DFT results

Task: estimate the r2SCAN+rVV10 result for a loss peak (mostly the O-H stretch of weakly hydrogen-bonded OH bonded to Si) in the infrared difference spectrum (after less before, reacting groups only, field normal to the surface, 20 cm-1 line width) of the step O-H* + O-MoCl4* → (O)2MoCl3* + HCl (earlier: MoCl5 binds at O-H and loses Cl as HCl) on a-SiO2 terminated by OH at an areal density of 4.1 nm⁻² (1.5 nm² surface cell) (remark: such values missed their lab check in r2SCAN+rVV10; one small patch, and a learned potential made the glass; the product may have lower forms).
Answer: wave number (harmonic) 3745 cm^-1